First-principles data

When Nb(Co) Σ3 (111)/[1$\bar{1}$0] symmetric tilt grain boundary, bcc Nb host with Co at the boundary (most stable interstitial site, one solute atom per 0.76 nm²) is calculated with DFT-r2SCAN (remark: this method missed its lab check; a lower structure of the clean boundary exists), the segregation energy from a substitutional site in bulk Nb (negative if bound) is -0.94 eV.